Computed values

[ωB97M-V/SMD//B3LYP-D4] first activated complex formed when an aqueous OH⁻ ion breaks the silicon–nitrogen bond of the SiBN model compound Si(NH₂)₃-NHBH₂, 3 further explicit waters, etchant at 1 mol/L, associative path; at this point: Si-O forms and H transfer: bond order (Wiberg) of the Si–N linkage to the departing fragment = 0.62, net atomic charge of the silicon centre from intrinsic atomic orbitals = 1.71 e, IAO partial charge of the leaving nitrogen atom = -0.92 e, Wiberg index of the developing Si···O bond = 0.22
[ωB97M-V/SMD//B3LYP-D4] aqueous SiF3-NHSiH3, before any attack on the bond shown by the dash: bond order (Wiberg) of the Si–N linkage to the departing fragment = 0.86, net atomic charge of the silicon centre from intrinsic atomic orbitals = 2.09 e, IAO partial charge of the leaving nitrogen atom = -1.22 e, highest occupied MO energy = -10.574 eV, ε_LUMO (orbital may be diffuse) = 0.729 eV
[ωB97M-V/SMD//B3LYP-D4] SiF₃-NHSiH₃ (silicon nitride cluster model) + H₂PO₄⁻ in water at the first intermediate of Si-N cleavage, 3 further explicit waters, etchant at 1 mol/L, associative path; at this point: adduct: bond order (Wiberg) of the Si–N linkage to the departing fragment = 0.79, net atomic charge of the silicon centre from intrinsic atomic orbitals = 1.95 e, IAO partial charge of the leaving nitrogen atom = -1.19 e, Si-O WBO (newly formed bond) = 0.61
[ωB97M-V/SMD//B3LYP-D4] the fifth transition state in the aqueous cleavage of the Si-N bond of Si(NH2)2(OH)-NHSiH3 (a cluster model of silicon nitride) by acid hydrolysis with H3O⁺, 3 further explicit waters, etchant at 1 mol/L, associative path; at this point: Si-N breaks: bond order (Wiberg) of the Si–N linkage to the departing fragment = 0.15, net atomic charge of the silicon centre from intrinsic atomic orbitals = 1.82 e, IAO partial charge of the leaving nitrogen atom = -0.99 e
[ωB97M-V/SMD//B3LYP-D4] first Si-N hydrolysis intermediate (silicon nitride cluster model Si(NHSiH₃)₂F-NHSiH₃, H₂SO₄-assisted, aqueous), 3 further explicit waters, etchant at 1 mol/L, its parts already together, associative path; at this point: adduct: bond order (Wiberg) of the Si–N linkage to the departing fragment = 0.51, net atomic charge of the silicon centre from intrinsic atomic orbitals = 1.78 e, IAO partial charge of the leaving nitrogen atom = -0.94 e, Si-O WBO (newly formed bond) = 0.45
[ωB97M-V/SMD//B3LYP-D4] first transition state in the aqueous cleavage of the Si-N bond of Si(OH)2-NH in the ring Si(OH)2NH(SiH2NH)2 (a cluster model of silicon nitride) by HF, 3 further explicit waters, etchant at 1 mol/L, associative path; at this point: Si-F forms: bond order (Wiberg) of the Si–N linkage to the departing fragment = 0.51, net atomic charge of the silicon centre from intrinsic atomic orbitals = 1.84 e, IAO partial charge of the leaving nitrogen atom = -0.95 e, Wiberg index of the developing Si···F bond = 0.15
[ωB97M-V/SMD//B3LYP-D4] Si(NH₂)₃–NHSi(CH₃)₃ in an aqueous environment, starting species, no attack yet on the dash-marked bond: bond order (Wiberg) of the Si–N linkage to the departing fragment = 0.77, net atomic charge of the silicon centre from intrinsic atomic orbitals = 1.73 e, IAO partial charge of the leaving nitrogen atom = -1.18 e, highest occupied MO energy = -9.007 eV, ε_LUMO (orbital may be diffuse) = 0.826 eV
[ωB97M-V/SMD//B3LYP-D4] seventh transition state in the aqueous cleavage of the Si-N bond of Si(NH2)3-NHSi(CH3)3 (a cluster model of SiCN) by water (helped by H3PO4), 3 further explicit waters, etchant at 1 mol/L, associative path; at this point: Si-N breaks: bond order (Wiberg) of the Si–N linkage to the departing fragment = 0.15, net atomic charge of the silicon centre from intrinsic atomic orbitals = 1.78 e, IAO partial charge of the leaving nitrogen atom = -0.98 e